Calculated properties

At the HSE06+D3(BJ) level, ordered CdBr0.75Cl1.25 in Pm, monoclinic shows an average volume per atom of 25.8 Å^3/atom.
At the r²SCAN level, V2Os in P-3m1 shows an average volume per atom of 13.3 Å^3/atom.